Simulation summary

Within B2GP-PLYP-D3(BJ)//ωB97X-D3(BJ), the gas-phase dissociative electron attachment e⁻ + SnCp → Sn + Cp⁻ (remark: not checked against measurements; an atom's spin-orbit lowering may be too small) is found to have a thermochemical threshold energy at 0 K of 0.69 eV. the EI fragmentation of gaseous Rh(PH3) to Rh⁺ (Rh(PH3) + e⁻ → Rh⁺ + PH3 + 2e⁻) was studied in PBE0-D3(BJ)//ωB97X-D3(BJ) (remark: not checked against measurements; an atom's spin-orbit lowering may be too small), where its thermochemical threshold energy at 0 K equals 9.33 eV. the gas-phase ion-pair formation e⁻ + Rh(NH3) → Rh⁻ + NH3⁺ + e⁻ was studied in r²SCAN-D4//ωB97X-D3(BJ) (remark: not checked against measurements; an atom's spin-orbit lowering may be too small), where its thermochemical threshold energy at 0 K equals 9.71 eV. the gas-phase dissociative electron attachment e⁻ + RuCpCl → RuCp⁻ + Cl was studied in ωB97M-V//ωB97X-D3(BJ) (remark: not checked against measurements; a ground state's spin is unsure), where its thermochemical threshold energy at 0 K equals 4.37 eV. Within CCSD(T)//ωB97X-D3(BJ), the gas-phase dissociative ionization e⁻ + LaI2(OH) → LaI(OH)⁺ + I + 2 e⁻ (remark: not checked against measurements) is found to have a thermochemical threshold energy at 0 K of 9.36 eV. Within r²SCAN-D4//ωB97X-D3(BJ), the gas-phase dissociative ionization e⁻ + Si(iBu)F2 → Si(iBu)F⁺ + F + 2 e⁻ (remark: not checked against measurements) is found to have a thermochemical threshold energy at 0 K of 13.31 eV. Within r²SCAN-D4//ωB97X-D3(BJ), the Zr(OH)⁺ + O + 2e⁻ channel in electron ionization of gaseous ZrO(OH) (remark: not checked against measurements) is found to have a thermochemical threshold energy at 0 K of 13.94 eV. the gas-phase dissociative ionization e⁻ + PCl2(OiPr) → PCl2 + OiPr⁺ (rearranged) + 2 e⁻ was studied in ωB97M-V//ωB97X-D3(BJ) (remark: not checked against measurements), where its thermochemical threshold energy at 0 K equals 9.42 eV. Within B2GP-PLYP-D3(BJ)//ωB97X-D3(BJ), dissociative electron attachment to gas-phase RuCl2(CO) yielding RuCl(CO)⁻ + Cl (remark: not checked against measurements) is found to have a thermochemical threshold energy at 0 K of 0.64 eV. the gas-phase dissociative electron attachment e⁻ + SiF(NH2) → Si(NH2)⁻ + F was studied in ωB97M-V//ωB97X-D3(BJ) (remark: not checked against measurements; a ground state's spin is unsure), where its thermochemical threshold energy at 0 K equals 6.47 eV. Within ωB97M-V//ωB97X-D3(BJ), the electron-induced dipolar dissociation of gaseous TaClBr4 into Br⁻ and TaClBr3⁺ (remark: not checked against measurements) is found to have a thermochemical threshold energy at 0 K of 6.53 eV. the gas-phase dissociative ionization e⁻ + GeMe3(OtBu) → GeMe2(OtBu) + CH3⁺ + 2 e⁻ was studied in PBE0-D3(BJ)//ωB97X-D3(BJ) (remark: not checked against measurements), where its thermochemical threshold energy at 0 K equals 13.26 eV. dissociative electron attachment to gas-phase Ni(PF3)3 producing Ni(PF3)2⁻ and PF3 was studied in B2GP-PLYP-D3(BJ)//ωB97X-D3(BJ) (remark: not checked against measurements; the double hybrid and the other functionals disagree; spin-contaminated), where its thermochemical threshold energy at 0 K equals 2.16 eV. Within CCSD(T)//ωB97X-D3(BJ), the gas-phase dissociative ionization e⁻ + TaF2(NH2) → TaF2⁺ + NH2 + 2 e⁻ (remark: not checked against measurements) is found to have a thermochemical threshold energy at 0 K of 12.63 eV. the gas-phase dissociative electron attachment e⁻ + WCp2 → WCp + Cp⁻ was studied in ωB97M-V//ωB97X-D3(BJ) (remark: not checked against measurements; a ground state's spin is unsure; a structure keeps a stray imaginary mode), where its thermochemical threshold energy at 0 K equals 4.27 eV. the production of OH⁻ plus ZrO by dissociative attachment of a free electron to vapor-phase ZrO(OH) was studied in B2GP-PLYP-D3(BJ)//ωB97X-D3(BJ) (remark: not checked against measurements; a ground state's spin is unsure), where its thermochemical threshold energy at 0 K equals 3.43 eV. the gas-phase dissociative electron attachment e⁻ + ZrEtCl → ZrCl⁻ + C2H5 was studied in B2GP-PLYP-D3(BJ)//ωB97X-D3(BJ) (remark: not checked against measurements; a ground state's spin is unsure; spin-contaminated), where its thermochemical threshold energy at 0 K equals 1.94 eV. Within r²SCAN-D4//ωB97X-D3(BJ), the gas-phase ion-pair formation e⁻ + Ti(NEtMe)3 → Ti(NEtMe)2⁺ (rearranged) + NEtMe⁻ + e⁻ (remark: not checked against measurements) is found to have a thermochemical threshold energy at 0 K of 8.08 eV. the gas-phase dissociative electron attachment e⁻ + VO(OMe)3 → VO(OMe)2⁻ + OCH3 was studied in r²SCAN-D4//ωB97X-D3(BJ) (remark: not checked against measurements), where its thermochemical threshold energy at 0 K equals 2.91 eV. electron ionization of gaseous AlF3(CO) with neutral loss of AlF3 to leave CO⁺ and 2 free electrons was studied in CCSD(T)//ωB97X-D3(BJ) (remark: not checked against measurements), where its thermochemical threshold energy at 0 K equals 14.58 eV. Within CCSD(T)//ωB97X-D3(BJ), the gas-phase dissociative ionization e⁻ + SnMe2(OMe) → SnMe2⁺ + OCH3 + 2 e⁻ (remark: not checked against measurements) is found to have a thermochemical threshold energy at 0 K of 10.06 eV. Within r²SCAN-D4//ωB97X-D3(BJ), the gas-phase dissociative electron attachment e⁻ + Hacnac → CH3NHC(CH3)CHCO + CH3⁻ (parent molecule: 4-methylamino-3-penten-2-one) (remark: not checked against measurements) is found to have a thermochemical threshold energy at 0 K of 3.52 eV. Within r²SCAN-D4//ωB97X-D3(BJ), the gas-phase dissociative ionization e⁻ + GeMe2Cl2 → GeMeCl2 + CH3⁺ + 2 e⁻ (remark: not checked against measurements) is found to have a thermochemical threshold energy at 0 K of 13.23 eV. the production of NH2⁻ plus ScH2 by dissociative attachment of a free electron to vapor-phase ScH2(NH2) was studied in r²SCAN-D4//ωB97X-D3(BJ) (remark: not checked against measurements), where its thermochemical threshold energy at 0 K equals 3.72 eV. the polar dissociation of an isolated Ir(CO)(NO) molecule to Ir(CO)⁺ and NO⁻ by electron impact was studied in CCSD(T)//ωB97X-D3(BJ) (remark: not checked against measurements; some of this molecule's thresholds have a large triples correction), where its thermochemical threshold energy at 0 K equals 11.28 eV. Within B2GP-PLYP-D3(BJ)//ωB97X-D3(BJ), the electron-induced dipolar dissociation of gaseous GeFBr3 into Br⁻ and GeFBr2⁺ (remark: not checked against measurements) is found to have a thermochemical threshold energy at 0 K of 8.44 eV. Within ωB97M-V//ωB97X-D3(BJ), the gas-phase ion-pair formation e⁻ + Ti(C5Me5)(OMe) → Ti(C5Me5)⁺ + OCH3⁻ + e⁻ (remark: not checked against measurements) is found to have a thermochemical threshold energy at 0 K of 8.59 eV. the gas-phase ion-pair formation e⁻ + GaMe(OH) → Ga(OH)⁺ + CH3⁻ + e⁻ was studied in B2GP-PLYP-D3(BJ)//ωB97X-D3(BJ) (remark: not checked against measurements), where its thermochemical threshold energy at 0 K equals 10.49 eV. the gas-phase dissociative electron attachment e⁻ + Ni(NMe2)2 → Ni(NMe2) + NMe2⁻ was studied in B2GP-PLYP-D3(BJ)//ωB97X-D3(BJ) (remark: not checked against measurements; a ground state's spin is unsure; spin-contaminated; an electronic state is unsure), where its thermochemical threshold energy at 0 K equals 2.83 eV. Within r²SCAN-D4//ωB97X-D3(BJ), the gas-phase dissociative electron attachment e⁻ + YH(OEt)2 → Y(OEt)2⁻ + H (remark: not checked against measurements) is found to have a thermochemical threshold energy at 0 K of 2.16 eV. Within B2GP-PLYP-D3(BJ)//ωB97X-D3(BJ), the gas-phase dissociative ionization e⁻ + AlMeEt → AlEt + CH3⁺ + 2 e⁻ (remark: not checked against measurements) is found to have a thermochemical threshold energy at 0 K of 11.67 eV. Within PBE0-D3(BJ)//ωB97X-D3(BJ), the electron-induced dipolar dissociation of gaseous FeI2(CO)4 into I⁻ and FeI(CO)4⁺ (remark: not checked against measurements) is found to have a thermochemical threshold energy at 0 K of 6.72 eV.